Computed values

| Compound | Space group | Method | Mean distance from the Sb site to its 5 nearest neighbours [Å] |
|---|---|---|---|
| SbTe₂ | C2/m | r²SCAN | 3.039 |